Calculated properties

Task: estimate the RPBE result for Al2AsSb (P3m1, no. 156).
Answer: volume per atom 27 Å^3/atom

Q: What does r2SCAN give for MoZr2TiSi8 (Amm2, no. 38) (+2.4% shear strain between [100] and [001])?
A: The density of states N(E) averaged over approximately EF ± 0.4 eV is 0.415 states/eV per atom, the strain energy is 2.694 meV/atom and the shear stress component is 2.351 GPa.

Q: What does LDA give for LuGa2AlO6 (R3, no. 146)?
A: The computed lowest direct band-gap energy E_dir is 3.304 eV.

Task: estimate the PET-OMat-S (machine-learned potential) result for ThCoGa4 (Cmcm, no. 63) (-1.5% uniaxial strain along [001]).
Answer: strain energy 1.318 meV/atom and uniaxial stress (tension positive) -1.583 GPa

Task: estimate the MACE-MPA-0+D3(BJ) (machine-learned potential) result for Si2GeO6 (C222, no. 21).
Answer: volume per atom 15 Å^3/atom

Task: estimate the TPSS result for Sn3SiC2 (P3m1).
Answer: density of states N(E) averaged over approximately EF ± 0.2 eV 0.280 states/eV per atom

Task: estimate the PBE result for CdMnSe2 (I41/amd, no. 141).
Answer: largest local spin magnetic moment μ_spin 4.261 μ_B

In the lab, unstrained CrN (orthorhombic, Pnma) shows an ordered moment of 2.4 μB (for Cr).
Task: estimate the r2SCAN result for chromium nitride (I4/mmm, no. 139) (-2.4% biaxial strain in the (001) plane).
Answer: density of states N(E) averaged over approximately EF ± 0.4 eV 0.225 states/eV per atom and largest local spin magnetic moment μ_spin 2.453 μ_B

Q: What does PBE+D3(BJ) give for In2SSe2 (P3m1, no. 156) (at 3 GPa)?
A: The volumetric strain is -6.995 %.

Task: estimate the PBEsol result for BaCaW2O8 (I-4, no. 82) (-1.5% biaxial strain in the (001) plane, other dimensions held).
Answer: average nearest-neighbor distance 1.913 Å, d_min(W–first shell) 1.781 Å and longest W–neighbour distance in the first coordination sphere 1.786 Å

Q: What does MACE-MPA-0 (machine-learned potential) give for CsRbZrI6 (F-43m, no. 216)?
A: The ΔHf is -1.4 eV atom⁻¹.

Task: estimate the PET-OMAD-S (machine-learned potential) result for Sn6SSe3Te2 (Pm, no. 6).
Answer: incompressibility 46 GPa